Ca₃In₂O₆ (space group Pmc2₁, orthorhombic) / r2SCAN / G-modulus: 60 GPa / elastic modulus (E): 156 GPa